{"formula": "Sb in place of one Si atom 6.1 Å below the Si-terminated CoSi2(111) surface", "xc": "r2SCAN+rVV10 on rescaled rev-vdW-DF2 geometries", "remark": "the same calculation in rev-vdW-DF2 missed its lab check on pure metals; the thin clean slab is slightly more stable with its upper planes slid", "ΔE for host + SbH3(g) → host with Sb in place of one Si + 3/2 H2(g) + Si(s) [eV]": 0.38}
{"formula": "bare Mo(110) facet", "case": "reaction Cl* + AlMe2* → AlMe2Cl (ligand's removal by a reducing agent's fragment; following AlMe2Cl → AlMe2* + Cl*; the grafted Al is bonded to three Mo of the surface), A = 1.12 nm² per surface cell", "xc": "transition-state theory on RPBE//r2SCAN+rVV10", "remark": "not checked against measurements; the products lie above the transition state", "log10 k (k in s⁻¹) at 100 °C": 6.9, "log10 k (k in s⁻¹) at 200 °C": 8.0, "log10 k (k in s⁻¹) at 300 °C": 8.7, "log10 k (k in s⁻¹) at 400 °C": 9.2}